Computed values

A neutral N-on-As antisite in ordered In1.5Ga0.5NAs (space group Amm2) (32-atom supercell, referenced to the pure elements) was studied in PET-OMat-S (machine-learned potential), where its defect formation enthalpy ΔHf equals 0.46 eV.
Within r²SCAN+D3(BJ), Ge substituting for Si (8-fold site) in ScRh3Si7 (space group R-3c) (1 in 28) is found to have an electronic density of states near the Fermi level (within about 0.4 eV) of 0.194 states/eV per atom.
Within PBEsol+SOC, Co5Pd2 (space group C2/m) is found to have a net magnetization of 1.31 μB per atom.
Within LDA, a nanosheet of Sn2ZrF8 (space group C2/m) (2 layers thick) is found to have an E_vac − E_VBM of 6.76 eV.
Within LDA, the (110) Ni3AgAl4 surface (space group P4/mmm) (6.1 Å thick film) (remark: doubtful) is found to have an electronic density of states near the Fermi level (within about 0.2 eV) of 0.438 states/eV per atom.
A neutral Sb vacancy (next to 3 Sc and 3 Y) in Y5Sc3Sb8 (space group R-3m) (32-atom cell) was studied in HSE06, where its calculated HOMO-LUMO energy gap ΔEHL equals 0.000 eV.
Ti6MoCo5 (space group Cmmm) was studied in r²SCAN, where its E_form equals -0.28 eV atom⁻¹.
Ta2Ti3Pt3 (space group Cmmm) was studied in HSE06, where its electronic density of states near the Fermi level (within about 0.4 eV) equals 0.717 states/eV per atom.
LiRuBi2O6 (space group P2_1/c) was studied in HSE06 (remark: not the ground state), where its calculated maximum gap around the Fermi energy equals 1.103 eV, its calculated HOMO-LUMO energy gap ΔEHL equals 1.103 eV and its largest on-site spin moment equals 1.754 Bohr magnetons.
Within HSE06, the (001) Mn2Fe5 surface (space group P-1) (12.3 Å thick film) is found to have a calculated band gap of 0.00 eV.
Within PET-MAD-S 1.6 (machine-learned potential), Sb on the Sn site (next to 4 Hf, 4 Nb and 1 Zr) in ordered Hf0.5Zr0.5NbSn (space group I4mm) (site fraction 1/10) is found to have a ΔE_sub of -0.43 eV.
Ni7GaAs2 (space group I4/mmm) was studied in LDA (remark: doubtful: it includes the strain energy of another functional's geometry), where its E_form equals -0.27 eV atom⁻¹.
Within r²SCAN, the (100) surface of Sc6BiSe3 (space group P21/m) (10.0 Å film) is found to have an electronic density of states near the Fermi level (within about 0.2 eV) of 0.732 states/eV per atom.
Sc4In2AlN7 (space group Cm) was studied in HSE06, where its calculated maximum gap around the Fermi energy equals 2.300 eV and its calculated HOMO-LUMO energy gap ΔEHL equals 2.300 eV.
HgB2C8N8 (space group P-3m1) was studied in rVV10, where its average volume per atom equals 16.6 A^3/atom.
Within r²SCAN, MnFe7 (space group I4/mmm) (remark: doubtful) is found to have a lattice constant a of 4.017 angstrom and a c-axis length of 11.42 angstrom.
Zn4Hg4TeSSe6 (space group Pm) was studied in MACE-MPA-0 (machine-learned potential), where its polycrystalline transverse sound velocity equals 1.528 km/s and its elastic Debye temperature θD equals 169.6 K.
Au substituting for Cu in CuPbF6 (space group P-1) (1 in 4) was studied in PBEsol+U (remark: doubtful: the run may have ended in a false, metastable or unconverged electronic or spin state), where its net spin magnetization integrated over the cell equals 2 Bohr magnetons.
Within r²SCAN-L, S substituting for Te (next to 3 Ti) in ZrTiSe2Te2 (space group P3m1) (1 in 8) is found to have an electronic density of states near the Fermi level (within about 0.4 eV) of 0.390 states/eV per atom.
Within BEEF-vdW, In6SnP4As2Sb (space group C2) (pair in the middle configuration) (remark: doubtful: it includes the strain energy of another functional's geometry) is found to have an E_int of the pair (< 0 for attraction) of -0.010 eV.
Br on the S site in a sheet of YSI (site fraction 1/12) was studied in GGA-PBEsol (remark: doubtful), where its work function φ equals 4.01 eV.
Within r²SCAN-L, the neutral Y vacancy (next to 1 P, 2 Pt and 3 Se) in Y8Pt3PSe4 (space group R-3m) (32-atom supercell) is found to have an electronic density of states near the Fermi level (within about 0.4 eV) of 0.585 states/eV per atom.
the (110) Mg3Gd2Ni2 surface (space group Cmmm) (11.4 Å thick film) was studied in HISS, where its electronic density of states near the Fermi level (within about 0.2 eV) equals 0.465 states/eV per atom, its DOS spin polarization near EF equals 14.05 % and its largest on-site spin moment equals 7.205 Bohr magnetons.
Within GGA-PBEsol, the neutral Pd vacancy (next to 3 Si) in Sr3Pd3Si (space group P-1) (28-atom supercell) is found to have an electronic density of states near the Fermi level (within about 0.4 eV) of 0.506 states/eV per atom.
Within r²SCAN, SrZn2Sb2O8 (space group P-3) is found to have an E_form of -1.76 eV atom⁻¹.
Within optB86b-vdW, Bi on the Te site (next to 3 Pb and 3 Sn) in MgPb3Sn2Te6 (space group P-1) (site fraction 1/18) (remark: doubtful: it includes the strain energy of another functional's geometry) is found to have a ΔE_sub of 1.23 eV.
Within HSE06, PbGeSi14C4 (space group P1) (remark: doubtful: it includes the strain energy of another functional's geometry) is found to have an excess enthalpy over a mechanical mixture of Cm GeSi7C2 and Cm PbSi7C2 of 0.631 meV per atom.
ZrTa2NbN4 (space group P4mm) was studied in HSE06, where its calculated band gap equals 0.00 eV.
Within r²SCAN, the neutral Ga vacancy (site 3 of 3) in InGa2P3 (space group P2) (24-atom supercell, referenced to the pure elements) is found to have a defect formation enthalpy ΔHf of 4.57 eV.
The (110) surface of Ba2AuSb (space group Fm-3m) (8.6 Å film) was studied in r²SCAN, where its specific surface energy equals 0.50 J/m^2.
Within MACE-MPA-0 (machine-learned potential), Nb4Ni (space group Fmmm) is found to have a Hill-averaged shear modulus GH of 41.29 GPa, an isotropic Young's modulus in the Voigt–Reuss–Hill (VRH) scheme of 115.3 GPa, a Poisson's ratio (Voigt–Reuss–Hill average) of 0.396, a polycrystalline longitudinal elastic wave velocity vl of 5.298 km/s, a polycrystalline transverse sound velocity of 2.196 km/s and an elastic Debye temperature θD of 289.4 K.
The (11-20) surface of Al2AsSb (space group P3m1) (4.2 Å film) was studied in GGA-PBEsol, where its E_vac − E_VBM equals 5.49 eV.